Calculated properties

| formula | space group | functional | bulk modulus [GPa] |
|---|---|---|---|
| NaClO2 | #15 | PBE | 20 |
| La2Co3O9 | #164 | r2SCAN | 179 |